formula, symmetry, case, theory, remark, result
CrTiNbN3, No. 156, under biaxial strain of -2% in the (0001) plane, PBE, -, length of lattice vector a 2.970 Å; c-axis length 14.97 Å; ρ 6.819 g/cc; mean nearest-neighbour distance 2.101 Å; shortest Cr nearest-neighbour distance 2.048 Å; maximum first-shell Cr–neighbour separation r_max 2.083 Å
Mo2SSe3, No. 164, -, GFN1-xTB (tight binding), doubtful: it relaxed to a cell whose proportions differ from the given one's by over 8%, B_0 45 GPa
Ta5V2C6Si, No. 160, -, r2SCAN, -, ΔH_f -0.62 eV per atom
BeMnSeS, No. 25, -, PBEsol, not the ground state, ρ 3.837 g/cc; mean nearest-neighbour distance 2.232 Å; length of lattice vector a 3.652 Å; length of lattice vector b 3.752 Å; c-axis length 5.525 Å; average distance from the Mn site to its 4 nearest neighbors 2.432 Å